[ωB97M-V//r2SCAN+rVV10] otherwise H-covered Si(001)-2×1, reaction BH3(g) → BH2* + H* (dissociative adsorption; BH2 goes to the Ge atom and H to the Si atom) at the two atoms of one dimer (bare Si and bare Ge), 2.36 nm² cell (remark: r2SCAN+rVV10 missed its lab check on barriers): activation energy with respect to the adsorbed reactant = 0.02 eV, ETS relative to separated reactants = -1.88 eV